First-principles data

W6 cluster adsorbed on clean RuAl(110) (adsorbed without reacting with the surface) was studied in DFT-PBEsol (remark: the same calculation in r2SCAN+rVV10 missed its lab check), where its ΔE(upright or heaped − flat-lying) equals 0.03 eV. P<sub>Au</sub> in fcc gold was studied in DFT (r2SCAN) (remark: the same calculation in PBEsol missed its lab check), where its P<sub>min</sub>, lowest principal value of the elastic dipole tensor P<sub>ij</sub> (P > 0 for expansion) equals 1.2 eV, its intermediate eigenvalue of the elastic dipole tensor (positive for lattice expansion) equals 1.2 eV and its largest principal value of the elastic dipole tensor (positive for lattice expansion) equals 1.5 eV.